Calculated properties

Compound  Case  Method  Remark  C_Q (e²qQ/h) of ¹⁷O [MHz]  Electric field gradient asymmetry parameter
low-density amorphous InGaZnO4 (5.53 g/cm³)  O atom (bonded to 2 In and 1 Ga; 2.54 Å from the defect) at interstitial H (charge +1; as a hydroxyl; nearest metals In at 2.7 Å, In at 2.7 Å, Ga at 2.9 Å, In at 3.6 Å and Ga at 4.0 Å)  DFT (r2SCAN)  such values missed their lab check; a learned potential made the glass  4.35  0.58